Simulation summary

Within DFT-HSE06, orthorhombic TiSiO₄ (Pmmm) (-3% (001) biaxial strain, out-of-plane dimension fixed) is found to have a theoretical smallest valence-to-conduction band gap at the same k-point of 2.912 eV.